Computed values

Calculations on Re transport along the (10-12)/[1-210] symmetric tilt grain boundary in hexagonal close-packed Ru with RPBE (remark: the same calculation in r2SCAN missed its lab check) yield a relative stability of substitutional Re (energy above the lowest-energy Re state there) of 0.00 eV and an energy of the Re_Ru–v_Ru pair above the most favourable Re configuration there of 1.49 eV.